{"formula": "tetragonal AgMn2LiAs2", "sg": "P4_222", "xc": "DFT (r2SCAN)", "magnetization M [μ_B/atom]": 0.00}
{"formula": "Fe3Rh7", "sg": "Cmmm", "xc": "DFT (r2SCAN)", "magnetization M [μ_B/atom]": 0.37}
{"formula": "MgTi2B6", "sg": "P6/mmm", "xc": "DFT (PBE)", "magnetization M [μ_B/atom]": 0.00}
{"formula": "tetragonal HfHgNa2F8", "sg": "I-4", "xc": "DFT (r2SCAN)", "magnetization M [μ_B/atom]": 0.00}
{"formula": "FePt2Zn", "sg": "P4/mmm", "xc": "DFT (r2SCAN)", "magnetization M [μ_B/atom]": 0.00}
{"formula": "ZrFeRu4Ge2", "sg": "I41/amd", "xc": "r²SCAN+rVV10", "magnetization M [μ_B/atom]": 0.51}
{"formula": "cubic Al2CuFe", "sg": "Fm-3m", "xc": "DFT (r2SCAN)", "magnetization M [μ_B/atom]": 0.00}
{"formula": "orthorhombic VBr2", "sg": "Pnn2", "xc": "r²SCAN+rVV10", "magnetization M [μ_B/atom]": 0.00}
{"formula": "NaPrSnO4", "sg": "Pmc21", "xc": "DFT (r2SCAN)", "remark": "4f moments left out", "magnetization M [μ_B/atom]": 0.00}
{"formula": "tetragonal BeRe2Si3", "sg": "I4_1md", "xc": "DFT (r2SCAN)", "magnetization M [μ_B/atom]": 0.00}
{"formula": "monoclinic TaHfLuO6", "sg": "Pc", "xc": "DFT (PBE)", "magnetization M [μ_B/atom]": 0.00}
{"formula": "rhombohedral Pt2RbO3", "sg": "R-3m", "xc": "DFT (PBE)", "magnetization M [μ_B/atom]": 0.00}
{"formula": "AlO(OH)", "sg": "Pmn21", "xc": "r²SCAN+rVV10", "magnetization M [μ_B/atom]": 0.00}
{"formula": "wolframite-type TaScO4", "xc": "hybrid DFT (HSE06)", "magnetization M [μ_B/atom]": 0.00}
{"formula": "tetragonal InCuI4", "sg": "I-4", "xc": "DFT (PBE)", "magnetization M [μ_B/atom]": 0.00}
{"formula": "tetragonal CoKO2", "sg": "I-42d", "xc": "r²SCAN+U", "magnetization M [μ_B/atom]": 0.00}
{"formula": "rhombohedral AgRb3Se2", "sg": "R-3c", "xc": "DFT (r2SCAN)", "magnetization M [μ_B/atom]": 0.00}
{"formula": "tetragonal LuLiF4", "sg": "I4_1/a", "xc": "hybrid DFT (HSE06)", "magnetization M [μ_B/atom]": 0.00}
{"formula": "monoclinic SnSrSe2", "sg": "P2_1/m", "xc": "vdW-DF-cx", "magnetization M [μ_B/atom]": 0.00}
{"formula": "tetragonal Mn2LiCsAs2", "sg": "P4mm", "xc": "hybrid DFT (HSE06)", "magnetization M [μ_B/atom]": 0.00}
{"formula": "tetragonal HgLi2Cl4", "sg": "I-42m", "xc": "HSEsol", "magnetization M [μ_B/atom]": 0.00}
{"formula": "Fe2N", "sg": "Pnnm", "xc": "DFT (PBE)", "magnetization M [μ_B/atom]": 0.00, "experimental value": "Fe2N (ζ, Pbcn): saturation moment per atom = 0.033 μB"}
{"formula": "monoclinic KAsSe2", "sg": "Cc", "xc": "rev-vdW-DF2", "magnetization M [μ_B/atom]": 0.00}
{"formula": "hexagonal ZnNi4Ce", "sg": "P-6m2", "xc": "DFT (r2SCAN)", "magnetization M [μ_B/atom]": 0.03}